Crystal, Symmetry, Case, Method, Remark, Surface energy [J/m²]
trigonal NbV3Cr4Al4, P-3m1, (01-14) surface, r²SCAN, -, 2.1
rhombohedral KBiScOsO6, R3, (02-21) surface, r²SCAN, may be polar, 1.0
orthorhombic FrNdCdPo3, Cmcm, (010) surface, r²SCAN+rVV10, may be polar, 0.4
triclinic Tl2Sb2SeS3, P-1, (20-1) surface, r²SCAN+rVV10, perhaps lowered by a distortion, 0.3
trigonal ZrNb3Fe8, P-3m1, (01-12) surface, r²SCAN, -, 2.6
tetragonal Mg2BiI, I-42d, (102) surface, r²SCAN+rVV10, -, 0.4
monoclinic V3SnSb2, P21/m, (20-1) surface, r²SCAN, -, 0.8
tetragonal ZnV2OTe2, I-4m2, (001) surface, r²SCAN+rVV10, -, 0.4
orthorhombic Ni3Pt4, Immm, (701) surface, r²SCAN, -, 1.7
InCr2W2O3F9, R32, (11-23) surface, r²SCAN+U, may be polar, 1.0
orthorhombic Cr2Mn2Ir3Pt, Pmm2, (100) surface, r²SCAN, -, 2.1
orthorhombic V2PdAu2, Immm, (001) surface, r²SCAN, -, 1.4
rhombohedral MnFeO3, R3, (0001) surface, r²SCAN, -, 1.0
Mn4ZnGa, P3m1, (0001) surface, r²SCAN, -, 1.6
orthorhombic NbW2CoB3, Cmcm, (010) surface, r²SCAN, -, 3.5
tetragonal PdTiO4, I-4m2, (101) surface, r²SCAN, -, 0.9
tetragonal V3Rh2, I4/mmm, (101) surface, r²SCAN, -, 2.5
monoclinic K4CdAsP, P21/m, (001) surface, r²SCAN, -, 0.2
monoclinic CuZnGaS3, P21, (001) surface, r²SCAN, -, 0.5
orthorhombic Mn2MoF7, C2221, (110) surface, r²SCAN+U, -, 0.7
tetragonal YFe2B2, I4/mmm, (103) surface, r²SCAN, -, 2.0
orthorhombic Mn4RhAl, Amm2, (102) surface, r²SCAN, -, 1.9
rhombohedral Ni8Be3AlSi4, R3, "(11-20) surface, nonmagnetic calculation", r²SCAN, -, 2.2
hexagonal Ti2BS, P63/mmc, (0001) surface, GGA-PBEsol, -, 1.9
rhombohedral Sb2As2Te3, R-3m, (10-17) surface, r²SCAN+D4, -, 0.3
triclinic Co3Mn4SiO13(OH)3, P1, (1-10) surface, r²SCAN+rVV10, may be polar, 1.6
Fe9Ga7, Cmmm, (120) surface, r²SCAN, -, 1.8
monoclinic KTcO(AsO4), C2/c, (10-2) surface, r²SCAN, -, 0.7
orthorhombic CaPbMgSnTe4, Pmmm, (010) surface, r²SCAN+rVV10, -, 0.4
triclinic Rb3K11(Se3)(PO4)4, P1, (112) surface, r²SCAN, perhaps lowered by a distortion, 0.3
orthorhombic NO2, Pnma, (010) surface, r²SCAN+rVV10, perhaps lowered by a distortion, 0.2
trigonal ordered Be3As0.5P1.5, P-3m1, (10-10) surface, r²SCAN, -, 0.5